Calculated properties

DFT-LDA run on Zr2VAl3 (R-3m), Ge substituting for Al, 1 in 12 finished: electronic DOS in a window of about ±0.4 eV centered on the Fermi energy = 0.916 states/eV per atom